Crystal & Method & Remark & Calculated gap with tail states [eV] \\
\hline
amorphous Si52Al25La23 oxynitride with 10% N & HSE06 & a learned potential made the glass & 4.97 \\
amorphous silicon magnesium oxide (Si$_{0.74}$Mg$_{0.26}$O$_{1.74}$) & r2SCAN & a learned potential made the glass & 4.36 \\
amorphous Si$_{15.3}$Sr$_{15.3}$Ta$_{8.7}$O$_{46.7}$N$_{14}$ & HSE06 & a learned potential made the glass & 3.91 \\
amorphous La50Al28Si22 oxide & HSE06 & a learned potential made the glass & 5.45 \\
amorphous aluminum silicon oxide (Al$_{0.61}$Si$_{0.39}$O$_{1.695}$) & r2SCAN & a learned potential made the glass & 4.53 \\
amorphous magnesium aluminum silicon tantalum oxide (Mg$_{0.5}$Al$_{0.3}$Si$_{0.1}$Ta$_{0.1}$O$_{1.4}$) & HSE06 & a learned potential made the glass & 4.97 \\
amorphous Si$_{34.5}$O$_{58.3}$N$_{7.2}$ & HSE06 & a learned potential made the glass & 4.93 \\
amorphous silicon aluminum oxide (Si$_{0.6}$Al$_{0.4}$O$_{1.8}$) & HSE06 & a learned potential made the glass & 5.74 \\
amorphous Al$_{17.4}$Si$_{16.2}$La$_{6.9}$O$_{40.4}$N$_{19}$ & HSE06 & a learned potential made the glass & 4.36 \\
amorphous Si60Mg40 oxide & HSE06 & a learned potential made the glass & 5.64 \\
amorphous aluminum lanthanum scandium silicon oxide (Al$_{0.5}$La$_{0.2}$Sc$_{0.15}$Si$_{0.15}$O$_{1.575}$) & HSE06 & a learned potential made the glass & 5.55 \\
amorphous silicon tantalum lanthanum oxide (Si$_{0.65}$Ta$_{0.21}$La$_{0.14}$O$_{2.035}$) & HSE06 & a learned potential made the glass & 5.22 \\
amorphous Si oxynitride with 35% N & HSE06 & a learned potential made the glass & 4.85 \\
amorphous Si$_{28.6}$Sc$_{7.1}$O$_{57.2}$N$_{7.1}$ & r2SCAN & a learned potential made the glass & 3.77 \\
amorphous Si68Al32 oxide & HSE06 & a learned potential made the glass & 5.87 \\
56.5MgO·38.7SiO2·4.7Ta2O5 glass & HSE06 & a learned potential made the glass & 5.43 \\
amorphous Si83La17 oxide & r2SCAN & a learned potential made the glass & 4.76 \\
amorphous Si$_{36.2}$O$_{46.6}$N$_{17.2}$ & HSE06 & a learned potential made the glass & 4.84 \\
amorphous Si86Ti9Sc5 oxide & HSE06 & a learned potential made the glass & 5.02 \\
amorphous Si-Y-O (cation ratio Si:Y = 92:8) & r2SCAN & a learned potential made the glass & 5.16 \\
amorphous Al$_{20.2}$Si$_{15.5}$Sr$_{3.1}$O$_{54.4}$N$_{6.7}$ & HSE06 & a learned potential made the glass & 4.69 \\
amorphous silicon lanthanum aluminum oxide (Si$_{0.41}$La$_{0.39}$Al$_{0.2}$O$_{1.705}$) & HSE06 & a learned potential made the glass & 5.66 \\
amorphous Si$_{17.1}$Y$_{10.9}$Mg$_{7.8}$Ta$_{3.1}$O$_{50.7}$N$_{10.4}$ & HSE06 & a learned potential made the glass & 4.59 \\